First-principles data

[PBE] VReS₂Te₂ [P6̄m2], on the lattice of MoReS2Te2: density of states within about 0.2 eV of the Fermi level = 0.684 states/eV per atom
[PBEsol] PtCu₃ [R3̄m]: density of states within about 0.2 eV of the Fermi level = 0.334 states/eV per atom, mean Fermi velocity = 8.668 10⁵ m/s, Drude plasma energy (mean over directions) = 7.341 eV, Drude plasma energy (in the basal plane) = 7.774 eV, Drude plasma energy (along c) = 6.388 eV, resistivity times mean free path, ρλ (mean over directions) = 8.162 10⁻¹⁶ Ω m²
[PBE] FeNiO₃ [R3̄]: density of states within about 0.2 eV of the Fermi level = 0.619 states/eV per atom, largest spin moment on one atom = 1.297 μB
[PBE] LaNbC₂ [P4/mmm]: density of states within about 0.2 eV of the Fermi level = 0.226 states/eV per atom, mean Fermi velocity = 4.447 10⁵ m/s
[PBE] LaPdInO4 [I4mm] (remark: doubtful): density of states within about 0.2 eV of the Fermi level = 0.107 states/eV per atom
[PBEsol] Ga2PSb [R3m], at 8 GPa: density of states within about 0.2 eV of the Fermi level = 0.040 states/eV per atom
[PBE] YScSb4 [Amm2], at 1 GPa: density of states within about 0.2 eV of the Fermi level = 0.540 states/eV per atom
[TPSS] Hf2TiN3 [P-3m1]: density of states within about 0.2 eV of the Fermi level = 0.351 states/eV per atom